Computed values

amorphous HfO2 surface with an OH density of 6.7 nm⁻², ZrCl4 adsorbed on a full inhibitor layer of (dimethylamino)trimethylsilane (bound by SiMe3(NMe2) + H* → SiC3H9* + C2H7N; 2.5 per nm²), supercell area of 1.19 nm²; transition-state theory on r2SCAN+rVV10 (remark: not checked against measurements; one patch of a glass that a learned potential made; with estimated vibrations); molecular desorption activation energy from the local Arrhenius slope at 250 °C: 1.21 eV; log10 A (s⁻¹), molecular desorption, 250 °C: 19.0; log10(k_des/s⁻¹) for molecular desorption at 150 °C: 4.6; log10(k_des/s⁻¹) for molecular desorption at 250 °C: 7.3; log10(k_des/s⁻¹) for molecular desorption at 350 °C: 9.2
amorphous SiO2 surface with an OH density of 4.1 nm⁻², reaction [C8H17O3P]H* + Hf(NMe2)4 → [C8H17O3P]Hf(NMe2)3* + HNMe2 (Hf(NMe2)4 = tetrakis(dimethylamido)hafnium) at a full inhibitor layer of octylphosphonic acid (bound by OctPO3H2 + OH* → PC8H18O3* + H2O; 4.1 per nm²), less one molecule per cell,, supercell area of 1.45 nm²; r2SCAN+rVV10 (remark: not checked against measurements; a higher saddle may lie on the way; an unconfirmed saddle; one patch of a glass that a learned potential made; the reference layer relaxed to a lower form; the slab has a lower form); energy of the transition state with respect to the separated reactants: -0.49 eV; reaction barrier from the adsorbed state: 0.36 eV
clean TiN(100), reaction Mo(CO)6 → Mo(CO)5* + CO* at a full inhibitor layer of trichloro(propyl)silane (bound by Si(nPr)Cl3 → SiC3H7Cl2* + Cl*; 1.7 per nm²), less one molecule per cell,, supercell area of 1.78 nm²; r2SCAN+rVV10 (remark: its electronic state is in doubt); Bader charge on the reacting Mo atom in the transition state: 1.39 e; Bader charge on the reacting C atom in the transition state: 0.81 e
bare W(110), tetrakis(dimethylamido)hafnium adsorbed on a full inhibitor layer of butylsilane (bound by SiH3(nBu) → SiC4H11* + ½ H2; 4.7 per nm²), less one molecule per cell,, 1.48 nm² cell; rev-vdW-DF2//r2SCAN+rVV10 (remark: not checked against measurements; the reference layer relaxed to a lower form); energy of molecular adsorption, with negative values meaning bound: -0.73 eV